First-principles data

With PET-OMAD-S (machine-learned potential), we obtain for the (010) surface of GeSiN2O in Cm (7.5 Å film) a surface energy of 1.94 J/m2. Calculations on eta2-AlCu with r²SCAN yield a density of states within about 0.4 eV of the Fermi level of 0.207 states/eV per atom. With GGA-PBE, we obtain for Mg2CdZn3O6 in C2 a bulk modulus of 116 GPa. With GGA-PBE, we obtain for the point defect O(N) in Mn3SnN in R-3m (substituted fraction x = 1/6) a lattice constant a of 5.582 Å, a lattice constant c of 7.104 Å, a mean distance from the doped site to its 6 nearest neighbours of 2.047 Å and a change in volume per atom of 1.433 %.